{"compound": "W3VS6Se2", "space_group": "Imm2", "system": "neutral Se-on-W antisite (next to 6 S), 24-atom cell", "method": "DFT-LDA", "density of states within about 0.4 eV of the Fermi level [states/eV per atom]": 0.260}
{"compound": "Co2IrHf2", "space_group": "P4/mbm", "system": "(100)-oriented surface, 9.9 Å thick layer", "method": "DFT (PBEsol)", "surface energy [J/m2]": 2.52}
{"compound": "CaIn3", "space_group": "P63/mmc", "system": "neutral Ca-on-In antisite, 24-atom cell", "method": "DFT (r2SCAN)", "mean outward shift of the defect site's first shell of neighbours [Å]": 0.038, "largest shift of a host atom [Å]": 0.180}
{"compound": "Ni2PtCo3", "space_group": "I4_1/amd", "method": "DFT (PBEsol)", "lattice constant a [Å]": 3.589, "lattice constant c [Å]": 21.03, "density [g/cm³]": 12.00, "mean distance to the nearest neighbour [Å]": 2.470, "shortest distance between two atoms [Å]": 2.435}
{"compound": "TiGa2", "space_group": "I41/amd", "system": "(001) surface, 6.0 Å film", "method": "OFR2", "calculated band gap [eV]": 0.00}
{"compound": "Co3Ir3Ru", "space_group": "P6_3/m", "system": "V_Ir^0 center, periodic cell with 28 atoms", "method": "HISS", "remark": "doubtful", "net spin moment of the cell [μB]": 41.5}
{"compound": "ZnAuPdSc", "space_group": "F-43m", "system": "(110)-oriented surface, 13.5 Å thick layer", "method": "mTASK", "work function [eV]": 3.44}
{"compound": "titanium orthosilicate", "space_group": "P-42_1m", "method": "SevenNet-0 (machine-learned potential)", "shear modulus (Hill average) [GPa]": 133.0, "Young's modulus (Hill average) [GPa]": 337.6, "elastic constant C11 [GPa]": 317.1, "elastic constant C12 [GPa]": 173.5, "elastic constant C13 [GPa]": 180.5, "elastic constant C33 [GPa]": 560.5}
{"compound": "Sc3LaO6", "space_group": "R3", "method": "r2SCAN-L", "remark": "doubtful: the cell isn't fully relaxed", "mean electron effective mass [m_e]": 3.76}
{"compound": "CrZnSnSe4", "space_group": "Imma", "system": "Au_Sn center, substituted fraction x = 1/4", "method": "PBEsol+DMFT", "largest lasting moment of a d shell in the paramagnet [μB]": 3.405, "largest instantaneous moment of a d shell [μB]": 3.605}
{"compound": "Ba3SiCl2", "space_group": "Immm", "system": "V_Cl^0 center, vs. pure elements, 30 atoms/cell", "method": "r2SCAN+rVV10", "formation energy [eV]": 4.87}
{"compound": "Zr2TiVC4", "space_group": "R3m", "system": "Cr substituting for V, 1 in 4", "method": "DFT (r2SCAN)", "substitution energy [eV]": 1.20}
{"compound": "Y4Ir4Ga", "space_group": "C2/m", "method": "hybrid DFT (HSE06)", "density of states within about 0.4 eV of the Fermi level [states/eV per atom]": 0.425}
{"compound": "AlYSi", "space_group": "P31m", "system": "O_i^0 center, periodic cell with 27 atoms", "method": "DFT (r2SCAN)", "largest shift of a host atom [Å]": 0.275}
{"compound": "Ag6AsPS6", "space_group": "R3", "method": "DFT-LDA", "remark": "doubtful: it includes the strain energy of another functional's geometry", "energy of mixing from Ag3AsS3 and Ag3PS3 in the R3c structure [meV/atom]": -0.066}
{"compound": "ordered LiBa0.5Sr0.5Sb", "space_group": "P-3m1", "method": "r2SCAN+D3(BJ)-ATM", "hole mass (harmonic mean over directions) [m_e]": 0.229}